{"formula": "hexagonal Mg₅Pb", "sg": "P6̄2m, No. 189", "case": "tin substitutional on magnesium (Sn(Mg)) (next to 10 Mg and 2 Pb), 1 in 30", "xc": "PET-OMAD-S (machine-learned potential)", "substitution energy [eV]": -0.3}
{"formula": "rhombohedral InGaS₃", "sg": "R3c, No. 161", "xc": "PET-OMAD-S (machine-learned potential)", "compression modulus [GPa]": 79}
{"formula": "cubic Laves phase TaCo₂", "case": "molybdenum substitutional on tantalum (Mo(Ta)), 12.5% Mo", "xc": "PBE", "lattice parameter a [Å]": 6.707, "average of the 16 shortest interatomic distances from the doping site [Å]": 2.795, "relative change in volume per atom [%]": -0.580}
{"formula": "orthorhombic ordered W₀.₂₅Mo₀.₇₅(110)", "sg": "Cmme, No. 67", "case": "7.8 Å film", "xc": "PET-OMat-S (machine-learned potential)", "surface energy per unit area [J m⁻²]": 3.1}